Ag5 Eu1 In1 (space group Pnma) was studied in r2SCAN, where its states at the Fermi level equals 0.43 per eV per atom.
Within r2SCAN+rVV10, vanadium(IV) selenide (VSe2) (space group R-3m) is found to have a volume of 21 Å³ per atom.
Within r2SCAN shifted to the HSE06 gap, KGd2AgS4 (space group Cmcm) is found to have a refractive index at 589 nm (along a) of 2.54, a refractive index at 589 nm (along b) of 2.46 and a refractive index at 589 nm (along c) of 2.57.
PbVSbO6 (space group P312) was studied in r2SCAN shifted to the HSE06 gap, where its refractive index at 589 nm (across c) equals 2.65 and its refractive index at 589 nm (along c) equals 2.77.
Within r2SCAN, C14 PrMn2 (space group P63/mmc) is found to have a permittivity at 633 nm (ε1) of -7.4 and a permittivity at 633 nm (ε2) of 19.
ordered Hf0.25Zr0.75Co (space group Pmmm) was studied in r2SCAN, where its energy of formation equals -0.3 eV per atom.
Within r2SCAN, Al1 Au2 Ba1 (space group P63/mmc) is found to have a width of hyperbolic range of 0.00 eV and a mean interband ε2 from 800 to 2500 nm of 23.
Within r2SCAN+rVV10, Cs2 Na1 Sb1 (space group P63/mmc) is found to have an electron mass (in the ab plane) of 0.18 m_e and an electron mass (along c) of 0.27 m_e.
Ba2Pt6GeB (space group R-3m) was studied in r2SCAN, where its interband ε2 (3 eV) equals 10 and its interband ε2 (5 eV) equals 5.7.
Cr1 Ge1 Rh2 (space group I4/mmm) was studied in r2SCAN, where its electrons per atom (filled shells, Ge 4p) equals 2.8 and its band centre from the Fermi level (filled shells, Ge 4p) equals -4.57 eV.
Within r2SCAN, Zr2IrP (space group P21/m) is found to have a mean Bader basin volume (Zr) of 13.8 Å³, a mean Bader basin volume (Ir) of 24.6 Å³ and a mean Bader basin volume (P) of 20.5 Å³.
Bi1 Cl1 F3 Rb1 (space group C2/m) was studied in r2SCAN, where its electrons per atom (filled shells, Cl 3p) equals 5.6, its band centre from the valence band top (filled shells, Cl 3p) equals -0.74 eV, its electrons per atom (filled shells, F 2p) equals 5.7 and its band centre from the valence band top (filled shells, F 2p) equals -2.78 eV.